According to HSE06, Bi$_{2}$S$_{3}$O$_{12}$ (space group C2/c, #15) (remark: doubtful: it includes the strain energy of another functional's geometry) has a formation energy per atom of -1.4 eV/atom. Measurements on Bi2S3O12 (phase not stated) find a formation enthalpy of -2544.3 kJ/mol, or -1.5512 eV/atom (298 K).